Computed values

* a-In–Ga–Zn–O with cation ratio In:Ga:Zn = 3:1:2, Zn atom (bonded to 4 O at 1.92 to 2.05 Å), sample 3, generated by quenching, no defect introduced: r2SCAN with semicore states (remark: such values missed their lab check; a learned potential made the glass) quadrupole coupling C_Q of ⁶⁷Zn 11.3 MHz
* amorphous SiO2 with 4.1 Si-CH3 per nm², surface Si atom (bonded to 2 O and C, and to O of the adsorbate; 1.8 Å below the adsorbate-free surface's top heavy atom) beside reacted hexafluoroacetylacetone (enol) (turned into C6H5F6O2 (with CH3 from the slab, on Si)), coverage 0.69 per nm²: r2SCAN on r2SCAN+rVV10 geometries (remark: one small patch, and a learned potential made the glass; other products may be lower) Bader charge of Si (ground state) 3.11 e, Bader charge of Si (with the core hole, counting its charge) 3.00 e
* amorphous TiO2 surface with an OH density of 4.1 nm⁻², reaction O-H* + Hf(NMe2)4 → O-Hf(NMe2)3* + HNMe2 (Hf(NMe2)4 = tetrakis(dimethylamido)hafnium) at a full inhibitor layer of pyridine (bound by pyridine + H* → C5H6N*; 1.4 per nm²), less one molecule per cell,, cell footprint 1.46 nm², gas pressure set to 10 Pa: transition-state theory on rev-vdW-DF2//r2SCAN+rVV10 (remark: not checked against measurements; one patch of a glass that a learned potential made; with estimated vibrations) Arrhenius activation energy of desorption of the gaseous product (250 °C) 1.13 eV, log10 of the rate constant of desorption of the gaseous product in s⁻¹ (250 °C) 7.1
* zinc-blende GeSi, nickel dopant on a germanium site, ordered structure, neutral charge state, defect concentration 1×10²⁰ cm⁻³: PBEsol (partly with r2SCAN force constants) + T-matrix and Boltzmann transport (remark: the same calculation in r2SCAN missed its lab check; rough, as its electronic state depends on the k-points; the real, disordered material conducts heat much less well; the force constants are rough) lattice thermal conductivity at 200 K 32.6 W/(m K), lattice thermal conductivity at 400 K 21.7 W/(m K), lattice thermal conductivity at 600 K 17.0 W/(m K)